Calculated properties

compound, symmetry, method, result
Al3GdEuO7, P2_1, r2SCAN meta-GGA, electric field gradient (EFG) Vzz at europium nuclei -20.5 ×10²¹ V/m²; (Vxx − Vyy)/Vzz at the Eu site 0.19; size of the Eu NMR quadrupolar coupling CQ 447 MHz; highest zero-field quadrupole resonance frequency of the Eu nuclei 133 MHz; electric field gradient (EFG) Vzz at gadolinium nuclei -20.4 ×10²¹ V/m²; (Vxx − Vyy)/Vzz at the Gd site 0.22
Ba9Sc2Si6O24, R-3, r2SCAN meta-GGA, n(O 2p) per atom summed over filled states 5.2; occupied O 2p band center relative to the valence band maximum -1.95 eV
Sn2Cs3GeBr9, P-3m1, r2SCAN+rVV10, average electron effective mass 0.26 mₑ
BaRh2P4O14, P-1, r2SCAN meta-GGA, average partial charge on barium by Bader partitioning 1.71 e; average partial charge on rhodium by Bader partitioning 1.57 e; average partial charge on phosphorus by Bader partitioning 3.87 e; average partial charge on oxygen by Bader partitioning -1.45 e